{"compound": "ScMgSe2", "space_group": "R3m, No. 160", "system": "substitutional chlorine impurity at the selenium site (site 1 of 2), 1 of 14 replaced", "method": "HSE06", "remark": "doubtful: the cells may differ in a second way, such as a distortion that only some of them made, so their differences needn't come from the stated change", "substitution energy [eV]": 0.62}
{"compound": "Ru6NbTa2Ti3", "space_group": "I4/mmm, No. 139", "system": "neutral tantalum-on-titanium antisite (site 1 of 2), 24-atom supercell, referenced to the pure elements", "method": "r2SCAN+SOC", "remark": "doubtful: it includes the strain energy of another functional's geometry", "E_form [eV]": 1.18}
{"compound": "Pt4W", "space_group": "I4/m, No. 87", "method": "MGGAC", "electronic density of states near the Fermi level (within about 0.2 eV) [states/eV per atom]": 0.758}
{"compound": "Ru2Y4Mg3", "space_group": "P2/m, No. 10", "system": "(110) face, d_slab = 3.4 Å", "method": "HSE06", "remark": "doubtful: it includes the strain energy of another functional's geometry", "surface energy per unit area [J/m²]": 1.05}
{"compound": "CoNiCuAl3", "space_group": "P4mm", "system": "(110) surface, 4.1 Å film", "method": "SOGGA", "electronic density of states near the Fermi level (within about 0.2 eV) [states/eV per atom]": 0.760, "spin polarization around the Fermi energy [%]": -26.56, "highest spin magnetic moment among all atomic sites [Bohr magnetons]": 0.495}
{"compound": "Ti2GaC MAX phase", "space_group": "P63/mmc", "system": "N substituting for C, 1 in 8", "method": "vdW-DF3-opt1", "electronic density of states near the Fermi level (within about 0.4 eV) [states/eV per atom]": 0.380}
{"compound": "SrPdMnGe2", "space_group": "I-4m2", "method": "LDA+SOC", "calculated energy gap [eV]": 0.00}
{"compound": "Ga7AlCd6Pt2Sr4", "space_group": "I-42m, No. 121", "method": "PBEsol", "electronic density of states near the Fermi level (within about 0.4 eV) [states/eV per atom]": 0.458}
{"compound": "Ta3MoS6Se2", "space_group": "Imm2", "system": "N substituting for S (site 2 of 3), 1 in 12", "method": "r2SCAN+SOC", "electronic density of states near the Fermi level (within about 0.4 eV) [states/eV per atom]": 0.401}
{"compound": "Cd4HgS4Se", "space_group": "Cm", "system": "(010) surface, 4.2 Å film", "method": "HISS", "ionization energy [eV]": 6.71}
{"compound": "VTaO5", "space_group": "Pnma, No. 62", "system": "substitutional germanium impurity at the oxygen site (site 3 of 4), 1 of 20 replaced", "method": "HSE06", "remark": "doubtful: differences from other cells or methods may come from unequal k-meshes, smearings or other settings", "highest spin magnetic moment among all atomic sites [Bohr magnetons]": 1.544}
{"compound": "BaIr4In6", "system": "(001) film, about 10 Å thick (on the ordered crystal's own axes), with Ga for the outermost In", "method": "HSE06", "remark": "doubtful: this k-mesh is coarse for a metal", "work function [eV]": 3.80}
{"compound": "Ga2TeS", "system": "2D sheet", "method": "r2SCAN", "remark": "doubtful", "ionization energy [eV]": 5.08}
{"compound": "half-Heusler PbPtHf", "system": "(110) face, d_slab = 6.8 Å", "method": "vdW-DF-C09", "remark": "doubtful: it includes the strain energy of another functional's geometry", "surface energy per unit area [J/m²]": 1.85}
{"compound": "Y4Ir4Ga", "space_group": "C2/m", "system": "neutral Ir vacancy (10-fold site), 27-atom cell, from the pure elements", "method": "PBEsol", "E_form [eV]": 1.49}
{"compound": "VIrCoGa", "space_group": "F-43m", "method": "r2SCAN", "a [angstrom]": 5.931}
{"compound": "Cr3V", "space_group": "Cmcm, No. 63", "system": "neutral carbon interstitial, 32-atom simulation cell", "method": "r2SCAN+rVV10", "electronic density of states near the Fermi level (within about 0.4 eV) [states/eV per atom]": 0.584}
{"compound": "Ti2Pt3S5Se5", "space_group": "P3m1", "method": "rVV10", "electronic density of states near the Fermi level (within about 0.4 eV) [states/eV per atom]": 0.339}
{"compound": "Cd3Pb3S5Se", "space_group": "P1, No. 1", "system": "neutral cadmium-on-lead antisite (site 2 of 3), 24-atom simulation cell", "method": "DD-r2SCANH", "calculated largest spacing between adjacent energy levels near the Fermi level [eV]": 1.562, "calculated occupied-unoccupied gap [eV]": 1.562}
{"compound": "SnGa2Co2", "space_group": "P-3m1, No. 164", "method": "PBEsol", "electronic density of states near the Fermi level (within about 0.2 eV) [states/eV per atom]": 0.727}
{"compound": "SnCu2Au2", "space_group": "P4/mbm, No. 127", "system": "neutral copper vacancy, 30-atom supercell, referenced to the pure elements", "method": "PET-OMat-S (machine-learned potential)", "E_form [eV]": 0.17}
{"compound": "AlSi2O6", "space_group": "C222, No. 21", "system": "neutral hydrogen interstitial, 36-atom simulation cell", "method": "r2SCAN", "electronic density of states near the Fermi level (within about 0.4 eV) [states/eV per atom]": 0.508}
{"compound": "Nb2TaGe2", "space_group": "P4/mbm, No. 127", "system": "(101) face, d_slab = 9.4 Å", "method": "r2SCAN+SOC", "work function [eV]": 3.95}
{"compound": "SiO2", "space_group": "Ibam, No. 72", "system": "substitutional silver impurity at the silicon site (site 1 of 2), 1 of 18 replaced", "method": "PBEsol", "calculated largest spacing between adjacent energy levels near the Fermi level [eV]": 3.984, "calculated occupied-unoccupied gap [eV]": 0.191, "measured": "undoped SiO2 (phase not stated): band gap = 9.0 eV (indirect)"}
{"compound": "Fe2BaC2", "space_group": "I4/mmm, No. 139", "system": "neutral iron interstitial, 25-atom supercell, referenced to the pure elements", "method": "PBEsol", "E_form [eV]": 2.27}
{"compound": "Zn2IrGe", "space_group": "P6_3/mmc, No. 194", "system": "(0001) face, d_slab = 12.3 Å", "method": "r2SCAN", "surface energy per unit area [J/m²]": 1.16}
{"compound": "NiRuTa2Si2", "space_group": "R3m, No. 160", "system": "(11-20) face, d_slab = 6.1 Å", "method": "r2SCAN", "surface energy per unit area [J/m²]": 2.60}
{"compound": "TaYN2", "space_group": "P6_3/mmc, No. 194", "system": "(11-20) face, d_slab = 4.7 Å", "method": "r2SCAN+SOC", "electronic density of states near the Fermi level (within about 0.2 eV) [states/eV per atom]": 0.388}
{"compound": "BaYBi", "space_group": "I4/mmm", "method": "LDA", "remark": "doubtful: it includes the strain energy of another functional's geometry", "formation enthalpy [eV/atom]": -0.78}
{"compound": "Ni9Pt3Fe4", "space_group": "Cmmm, No. 65", "method": "r2SCAN+rVV10", "electronic density of states near the Fermi level (within about 0.4 eV) [states/eV per atom]": 0.616, "spin polarization around the Fermi energy [%]": -58.72, "highest spin magnetic moment among all atomic sites [Bohr magnetons]": 3.349}
{"compound": "AuHf4GeN2", "space_group": "P-6m2, No. 187", "system": "(11-20) face, d_slab = 4.8 Å", "method": "r2SCAN", "surface energy per unit area [J/m²]": 1.84}
{"compound": "Ni3PtPdGeSi3", "space_group": "Pm, No. 6", "method": "r2SCAN", "mass per unit volume [g/cm3]": 9.013, "mean NN distance [angstrom]": 2.377, "a [angstrom]": 6.090, "b-axis lattice constant [angstrom]": 3.547, "lattice parameter c [angstrom]": 6.193, "∠(a, c) of the conventional cell [°]": 119.1}